Computed values

formula  space group  system  functional  electron affinity [eV]
BeZnTe2 (010)  Pna2_1, orthorhombic  slab thickness = 12.4 Å  rSCAN  3.17
MgMn2F6 (0001)  R-3, rhombohedral  slab thickness = 10.1 Å  SCAN+rVV10  3.23